First-principles data

lone Pt adatom on a suspended h-BN sheet, one layer thick, with one SW defect, activated state for permeation through the membrane
functional: r²SCAN+rVV10
remark: the atom heals the defect
height above the sheet's mid-plane: 0.31 Å
Bader charge of Pt: -1.05 e
Hirshfeld moment of Pt: 0.00 μB
net spin moment: 0 μB
shortest Pt-B distance: 1.89 Å
deformation energy of the sheet: 5.81 eV